According to HSE06//r²SCAN+rVV10, the removal of one surface atom as CCl2(g) on diamond(111), with one H on each top C atom, after replacing 13.7 H per nm² by Cl (surface area of 0.88 nm² per cell) (remark: not checked against measurements; an upper bound; this coverage is unstable against its neighbours, or a lower structure was missed) has an E_rem, lowest value among the sites found, any ligands sourced from the surface of 3.67 eV. According to r²SCAN+rVV10, the removal of one surface atom as GeCl3(g) on Ge(111) terminated with 1 ML Cl (one per top Ge atom) and carrying an extra 6.4 Cl/nm² (surface area of 1.25 nm² per cell) (remark: not checked against measurements; a rebuilt layer, which a real surface needn't reach; an upper bound) has an E_rem, lowest value among the sites found, any ligands sourced from the surface of 2.27 eV. According to rev-vdW-DF2//r²SCAN+rVV10, the removal of one surface atom as SiBr(g) on 4H-SiC(11-20), clean before adsorbing 3.7 Br nm⁻² (surface area of 1.07 nm² per cell) (remark: not checked against measurements; an upper bound) has an E_rem, lowest value among the sites found, any ligands sourced from the surface of 4.56 eV. According to HSE06//r²SCAN+rVV10, the removal of one surface atom as SiCl2(g) on initially bare Si(100), with buckled dimers (p(2×2)), after adsorbing 5.1 HCl per nm² (1.18 nm² cell) (remark: not checked against measurements; a rebuilt layer, which a real surface needn't reach; an upper bound) has an E_rem, lowest value among the sites found, any ligands sourced from the surface of 1.69 eV. According to rev-vdW-DF2//r²SCAN+rVV10, the removal of one surface atom as GaCl3(g) on GaN(10-10) with NH2 singly capping each uppermost Ga and H singly capping each uppermost N, at an adsorbed HCl loading of 6.1 per nm² (surface area of 0.99 nm² per cell) (remark: not checked against measurements; an upper bound) has an E_rem, lowest value among the sites found, any ligands sourced from the surface of 3.44 eV.